NiAl4Sn (space group P4/mmm, No. 123) by GGA-PBEsol -> near-Fermi-level density of states (DOS, window half-width ≈ 0.2 eV) 0.325 states/eV per atom, Voigt–Reuss–Hill shear modulus 36.25 GPa, Hill-averaged Young's modulus 95.31 GPa, C11 161.9 GPa, C12 49.19 GPa, C13 50.57 GPa
dititanium oxide (space group Cmcm, No. 63) by HISS -> near-Fermi-level density of states (DOS, window half-width ≈ 0.2 eV) 0.196 states/eV per atom
MgCuAl (space group Imma, No. 74), at 20 gigapascals by r²SCAN -> near-Fermi-level density of states (DOS, window half-width ≈ 0.2 eV) 0.182 states/eV per atom
Mg2LuAg (space group F-43m, No. 216) by optB86b-vdW -> near-Fermi-level density of states (DOS, window half-width ≈ 0.2 eV) 0.607 states/eV per atom, average band velocity magnitude at EF 4.947 10⁵ m/s
V2Sn (space group I4/mmm), -2% biaxial strain in the (100) plane by GAM -> near-Fermi-level density of states (DOS, window half-width ≈ 0.2 eV) 0.709 states/eV per atom, average band velocity magnitude at EF 3.224 10⁵ m/s, ΔE vs. the undeformed cell 11.30 meV/atom, mean in-plane stress σ∥ (positive = tensile) -5.425 GPa
ditantalum silicide (space group P-3m1, No. 164), (10-10) biaxial strain, ε = -2% by GGA-PBEsol -> near-Fermi-level density of states (DOS, window half-width ≈ 0.2 eV) 0.417 states/eV per atom, average band velocity magnitude at EF 5.261 10⁵ m/s, ΔE vs. the undeformed cell 5.763 meV/atom, mean in-plane stress σ∥ (positive = tensile) -2.974 GPa
Nb8Al (space group Fmmm) by r²SCAN -> near-Fermi-level density of states (DOS, window half-width ≈ 0.2 eV) 0.943 states/eV per atom
WRh4 (space group I4/mmm) by LAK -> near-Fermi-level density of states (DOS, window half-width ≈ 0.2 eV) 0.936 states/eV per atom
BaPtZnGe2 (space group I-4m2, No. 119) by LDA -> near-Fermi-level density of states (DOS, window half-width ≈ 0.2 eV) 0.415 states/eV per atom
Mg2Ga (space group P4/nmm, No. 129), at the lattice parameters of Mg2Si by WC -> near-Fermi-level density of states (DOS, window half-width ≈ 0.2 eV) 0.375 states/eV per atom
MgYAg2 (space group Fm-3m) by r²SCAN -> near-Fermi-level density of states (DOS, window half-width ≈ 0.2 eV) 0.697 states/eV per atom, average band velocity magnitude at EF 5.326 10⁵ m/s, intraband plasma frequency ωp (isotropic average) 5.408 eV, direction-averaged ρλ 10.78 10⁻¹⁶ Ω m²
gray antimony (Sb), sheared by +2.25% between the [1-100] and [0001] axes by optB88-vdW -> near-Fermi-level density of states (DOS, window half-width ≈ 0.2 eV) 0.064 states/eV per atom, ΔE vs. the undeformed cell 1.400 meV/atom, shearing stress 0.634 GPa